DFT results

| Compound | Symmetry | System | Method | Remark | Substitutional energy [eV] |
|---|---|---|---|---|---|
| tetragonal MoCoNi2Si5 (molybdenum cobalt nickel silicide) | I-4m2, No. 119 | Re substituting for Mo, 1 out of 5 | rev-vdW-DF2 | doubtful: it includes the strain energy of another functional's geometry | 0.70 |